DFT results

* amorphous Ta2O5 with 4.7 OH per nm², carrying the product of O-H* + Ru(acac)2(CO)2 → O-Ru(acac)(CO)2* + Hacac, reaction Ru(acac)(CO)2* + H2 → RuH(CO)2* + Hacac, 1.27 nm² cell: r2SCAN+rVV10 (remark: one patch of a glass that a learned potential made; the precursor's own reaction is doubtful; the reference surface relaxed to a lower form; the slab has a lower form) d_TS(H–O) of the bond formed in the reaction 1.78 Å, d_TS(Ru–H) of the bond formed in the reaction 2.27 Å, transition-state distance of the cleaved H-H bond 0.77 Å, Ru-O interatomic distance at the TS geometry (shorter of two bonds broken in the reaction) 2.11 Å, ruthenium–oxygen distance in the transition state for the longer of the two such bonds broken in the reaction 2.81 Å, lower bound on the saddle-point imaginary frequency 470 cm⁻¹
* W(110) surface covered by half a monolayer of oxygen on triply coordinated sites in a (2×1) pattern, reaction Ru(EtCp)2 → Ru(EtCp)* + EtCp* (Ru(EtCp)2 = bis(ethylcyclopentadienyl)ruthenium), 1.13 nm² cell: rev-vdW-DF2//r2SCAN+rVV10 (remark: r2SCAN+rVV10 missed its lab check on barriers; the saddle covers only part of the step) activation barrier from the adsorbed state 1.29 eV, ΔE‡ relative to the separated reactants 0.44 eV
* w-CoO(0001) with a bridging OH density of 5.7 × 10¹⁴ cm⁻² (Co native oxide model), bis(ethylcyclopentadienyl)ruthenium adsorbed on a full inhibitor layer of (dimethylamino)trimethylsilane (bound by SiMe3(NMe2) + H* → SiC3H9* + C2H7N; 2.8 per nm²), less one molecule per cell,, 1.40 nm² cell: HSE06-D3(BJ)//r2SCAN+rVV10 (remark: not checked against measurements) adsorption energy for molecular (undissociated) adsorption, negative if favourable -1.06 eV
* bare cubic TaN(100), distorted, HfCl4 adsorbed on a full inhibitor layer of pyridine (bound by pyridine → C5H4N* + ½ H2; 5.2 per nm²), less one molecule per cell,, 1.54 nm² cell, gas at 10 Pa: transition-state theory on rev-vdW-DF2//r2SCAN+rVV10 (remark: not checked against measurements; its electronic state is in doubt; the ideal slab's distortion is peculiar to this cell; with estimated vibrations) log10(equilibrium coverage) of the molecularly adsorbed species at 250 °C, as a fraction of sites and with reactions neglected 0.0
* model native oxide of W: a-WO3, 4.1 OH nm⁻², reaction Mo(PhEt)2 → C16H19Mo* + H* (by C-H scission; Mo(PhEt)2 = bis(ethylbenzene)molybdenum), 1.46 nm² cell: HSE06-D3(BJ)//r2SCAN+rVV10 (remark: r2SCAN+rVV10 missed its lab check on barriers; a lower path may exist; an electron probably moves on adsorption; its electronic state is in doubt; one patch of a glass that a learned potential made; the adsorbed molecule is an ion) activation barrier from the adsorbed state 3.82 eV
* β-Si3N4(0001) with 6.0 OH and 6.0 NH per nm², carrying the product of Ru(chd)(CO)3 → Ru(chd)(CO)2* + CO, reaction Ru(chd)(CO)2* + H2 → RuH(CO)2(chd·H)* (and then RuC8H10O2 leaves to the gas), 1.50 nm² cell: ωB97M-V//r2SCAN+rVV10 (remark: not checked against measurements; a higher saddle may lie on the way; a lower path may exist; an unconfirmed saddle; the adsorbed and transition states count from slightly different forms of the surface; the reference surface relaxed to a lower form; the saddle may be that of another motion; the slab has a lower form) activation barrier from the adsorbed state 0.84 eV, max ΔE‡ from a minimum on the path 1.09 eV
* amorphous HfO2 with 6.7 OH per 100 Å² of surface, reaction [C6H6N]* + HfCp(OMe)3 → OMe* + [C6H6N]Hf(C5H5)(OMe)2 (HfCp(OMe)3 = (cyclopentadienyl)trimethoxohafnium) at a full inhibitor layer of aniline (bound by aniline + OH* → C6H6N* + H2O; 4.2 per nm²), 1.19 nm² cell: r2SCAN+rVV10 (remark: not checked against measurements; one patch of a glass that a learned potential made) ΔE‡ relative to the separated reactants 0.88 eV, activation barrier from the adsorbed state 1.61 eV, energy change of reaction from isolated reactants to adsorbed products -0.79 eV, reaction energy including product desorption, relative to the separated reactants -0.05 eV
* hydroxylated rutile SnO2(110) with terminal and bridging OH at 4.7 and 4.7 per nm² respectively, tricarbonyl(trimethylenemethane)ruthenium adsorbed on a full inhibitor layer of (dimethylamino)trimethylsilane (bound by SiMe3(NMe2) + H* → SiC3H9* + C2H7N; 2.3 per nm²), 1.29 nm² cell, gas at 10 Pa: transition-state theory on r2SCAN+rVV10 (remark: not checked against measurements; sensitive to the slab's thickness; with estimated vibrations) log10(equilibrium coverage) of the molecularly adsorbed species at 250 °C, as a fraction of sites and with reactions neglected -10.6
* bare copper(111), reaction HfCl4 → HfCl3* + Cl* at a full inhibitor layer of pinacolborane (bound by HBpin → BC6H12O2* + ½ H2; 2.7 per nm²), less one molecule per cell,, 1.48 nm² cell: r2SCAN+rVV10 (remark: not checked against measurements; an unconfirmed saddle; the inhibitors move aside, over an unknown barrier) ΔE‡ relative to the separated reactants -1.37 eV, activation barrier from the adsorbed state 0.25 eV, ΔE‡ shift of the TS level by the inhibitor (inhibited − uninhibited, best site on each) -0.26 eV
* Mo(110) surface covered by half a monolayer of oxygen on triply coordinated sites in a (2×1) pattern, reaction HfCp(NMe2)3 → C11H22HfN3* + H* (by C-H scission, on the surface's metal atoms; HfCp(NMe2)3 = (cyclopentadienyl)tris(dimethylamido)hafnium), 1.12 nm² cell, gas at 10 Pa: transition-state theory on r2SCAN+rVV10 (remark: this method missed its lab check on sticking probabilities; a lower path may exist; other bonds change too; with estimated vibrations) base-10 logarithm of the reverse rate coefficient in s⁻¹ at 250 °C -3.2, log10 of the reaction probability at 250 °C 0.0
* model SiOCH: methylated a-SiO2, 2.8 Si-CH3 nm⁻², 1.4 OH nm⁻², reaction O-[C3H9Si]* + Cu(dmap)2 → O-Cu(dmap)* + [C3H9Si]dmap (Cu(dmap)2 = bis(1-dimethylamino-2-propoxo)copper) at a full inhibitor layer of (dimethylamino)trimethylsilane (bound by SiMe3(NMe2) + H* → SiC3H9* + C2H7N; 0.7 per nm²), 1.45 nm² cell, gas at 10 Pa: transition-state theory on ωB97M-V//r2SCAN+rVV10 (remark: not checked against measurements; one patch of a glass that a learned potential made; the slab may have a lower form; with estimated vibrations) log10 of the site-normalized net reaction rate in s⁻¹ at 150 °C, with competing channels neglected -8.5, log10 of the site-normalized net reaction rate in s⁻¹ at 250 °C, with competing channels neglected -7.4, log10 of the site-normalized net reaction rate in s⁻¹ at 350 °C, with competing channels neglected -6.7
* La2O3(0001) (hexagonal, hydroxylated, 10.0 OH/nm²), reaction O-H* + Ru(EtCp)2 → O-Ru(EtCp)* + EtCpH (Ru(EtCp)2 = bis(ethylcyclopentadienyl)ruthenium) at a full inhibitor layer of aniline (bound by aniline + OH* → C6H6N* + H2O; 3.3 per nm²), less one molecule per cell,, 1.20 nm² cell: optB88-vdW//r2SCAN+rVV10 (remark: not checked against measurements; the slab has a lower form; the surface has many forms, and lower ones may exist) ΔE‡ relative to the separated reactants 1.46 eV, activation barrier from the adsorbed state 2.61 eV, ΔE‡ shift of the TS level by the inhibitor (inhibited − uninhibited, best site on each) 0.38 eV
* bare ruthenium(0001), reaction SiC4H10* + SiC4H9* + H* → Si2C4H11* + C4H9* at a full inhibitor layer of butylsilane (bound by SiH3(nBu) → SiC4H10* + H2; 6.3 per nm²), 1.57 nm² cell: transition-state theory on rev-vdW-DF2//r2SCAN+rVV10 (remark: r2SCAN+rVV10 missed its lab check on layers' densities and losses; the product can fall back, so it assumes a further step that takes 1 s; the products may lie far above their lowest places; with estimated vibrations) log10 of the site-normalized net reaction rate in s⁻¹ at 150 °C, with competing channels neglected -21.6, log10 of the site-normalized net reaction rate in s⁻¹ at 250 °C, with competing channels neglected -17.5, log10 of the site-normalized net reaction rate in s⁻¹ at 350 °C, with competing channels neglected -14.7, log10 of the site-normalized net reaction rate in s⁻¹ at 450 °C, with competing channels neglected -12.7
* bare TiN(100), tricarbonyl(cycloheptatriene)molybdenum adsorbed on a full inhibitor layer of acetylacetone (enol) (bound by Hacac → C5H7O2* + ½ H2; 3.4 per nm²), 1.78 nm² cell, gas at 10 Pa: transition-state theory on optB88-vdW//r2SCAN+rVV10 (remark: not checked against measurements; its electronic state is in doubt; with estimated vibrations) log10(equilibrium coverage) of the molecularly adsorbed species at 250 °C, as a fraction of sites and with reactions neglected -7.6
* OH/H2O-terminated GaN(0001), with OH on 3/4 and H2O on 1/4 of the topmost Ga atoms, MoO2Cl2 adsorbed, 1.05 nm² cell: transition-state theory on rev-vdW-DF2//r2SCAN+rVV10 (remark: not checked against measurements; includes a rearrangement of the surface; the polar slab has an unscreened field; the slab has a lower form) Arrhenius activation energy E_a,des for desorption of the intact molecule, T = 250 °C 1.09 eV, log10 of the rate constant for non-dissociative desorption in s⁻¹ at 150 °C 6.7, log10 of the rate constant for non-dissociative desorption in s⁻¹ at 250 °C 9.2, log10 of the rate constant for non-dissociative desorption in s⁻¹ at 350 °C 10.8, log10 of the rate constant for non-dissociative desorption in s⁻¹ at 450 °C 12.0
* NiSi(010) (bare, space group Pnma, shortest axis b), reaction Hf(NEtMe)4 → C12H31HfN4* + H* (by C-H scission; Hf(NEtMe)4 = tetrakis(ethylmethylamido)hafnium), 2.26 nm² cell, gas at 10 Pa: transition-state theory on rev-vdW-DF2//r2SCAN+rVV10 (remark: this method missed its lab check on sticking probabilities; assumes that the H is carried off; the slab has a lower form; with estimated vibrations) log10 of the site-normalized net reaction rate in s⁻¹ at 150 °C, with competing channels neglected 1.6, log10 of the site-normalized net reaction rate in s⁻¹ at 250 °C, with competing channels neglected 3.6, log10 of the site-normalized net reaction rate in s⁻¹ at 350 °C, with competing channels neglected 3.3, log10 of the site-normalized net reaction rate in s⁻¹ at 450 °C, with competing channels neglected 1.9
* 2×1 reconstruction of Si(100) with one NH2 and one H coadsorbed on each dimer and NH2 at the same end of every dimer in a row, reaction N-H* + Hf(MeCp)2Me(OMe) → N-Hf(MeCp)2(OMe)* + CH4 (Hf(MeCp)2Me(OMe) = methoxo(methyl)bis(methylcyclopentadienyl)hafnium), 1.18 nm² cell: ωB97M-V//r2SCAN+rVV10 (remark: r2SCAN+rVV10 missed its lab check on barriers) ΔE‡ relative to the separated reactants 0.29 eV
* amorphous Al2O3 with 7.2 OH per nm², MoO2Cl2 adsorbed on a full inhibitor layer of octylphosphonic acid (bound by OctPO3H2 → OctPO3H2*; 4.5 per nm²), less one molecule per cell,, 1.11 nm² cell: rev-vdW-DF2//r2SCAN+rVV10 (remark: not checked against measurements; includes a rearrangement of the surface; one patch of a glass that a learned potential made; the reference layer relaxed to a lower form; the slab has a lower form) adsorption energy for molecular (undissociated) adsorption, negative if favourable -0.68 eV
* hydroxylated monoclinic ZrO2 (-111) surface with a bridging OH density of 4.5 nm⁻², bis(acetylacetonato)dioxomolybdenum adsorbed, 1.33 nm² cell, gas at 10 Pa: transition-state theory on rev-vdW-DF2//r2SCAN+rVV10 (remark: not checked against measurements; includes a rearrangement of the surface) log10(equilibrium coverage) of the molecularly adsorbed species at 250 °C, as a fraction of sites and with reactions neglected -1.7
* model Ru native oxide: disordered RuO2 overlayer on Ru(0001), 3.8 OH per nm², reaction [C4H9S]* + Hf(NMe2)4 → NMe2* + [C4H9S]Hf(NMe2)3 (Hf(NMe2)4 = tetrakis(dimethylamido)hafnium) at a full inhibitor layer of butanethiol (bound by BuSH + OH* → C4H9S* + H2O; 3.8 per nm²), less one molecule per cell,, 1.57 nm² cell, gas at 10 Pa: transition-state theory on r2SCAN+rVV10 (remark: not checked against measurements; from a constrained structure, not a true saddle; its electronic state is in doubt; one patch of a glass that a learned potential made; the reference layer relaxed to a lower form; the true top may be higher; with estimated vibrations) log10 of the reaction probability at 250 °C -9.7
* amorphous MoO3 with 4.1 × 10¹⁴ OH/cm² (model of Mo native oxide), HfCl4 adsorbed on a full inhibitor layer of bis(dimethylamino)dimethylsilane (bound by SiMe2(NMe2)2 + H* → SiC4H12N* + C2H7N; 2.0 per nm²), less one molecule per cell,, 1.46 nm² cell: r2SCAN+rVV10 (remark: one patch of a glass that a learned potential made) minimum interatomic distance between Hf of the adsorbed molecule and O of the substrate surface 2.20 Å, h(Hf) of the precursor above the uppermost heavy atom of the unperturbed layer -0.7 Å, sum of the Bader net atomic charges over the adsorbed molecule -0.04 e
* native copper oxide modeled as Cu2O(100) with 5.6 bridging OH nm⁻², reaction O-[C6H11]* + Ru(EtCp)2 → O-Ru(EtCp)* + [C6H11]EtCp (Ru(EtCp)2 = bis(ethylcyclopentadienyl)ruthenium) at a full inhibitor layer of 3-hexyne (bound by hexyne + H* → C6H11*; 2.8 per nm²), less one molecule per cell,, 1.43 nm² cell: rev-vdW-DF2//r2SCAN+rVV10 (remark: not checked against measurements) energy change of reaction from isolated reactants to adsorbed products 1.52 eV, reaction energy including product desorption, relative to the separated reactants 1.64 eV